Computed values

Ba-Ga compound BaGa in P1̄, triclinic by HSE06 hybrid DFT -> calculated energy band gap 0.00 eV